DFT results

Crystal; Symmetry; Method; Calculated E_g [eV]
Al₂GeTe; P4̄m2; HSE06 hybrid DFT; 1.0